| formula | space group | functional | calculated band-gap energy [eV] |
|---|---|---|---|
| Cs2RbFeF6 | I4/m | HSE06 | 5.13 |
| Ge1 Mg1 Na2 S4 | I4̄2m | TASK | 3.55 |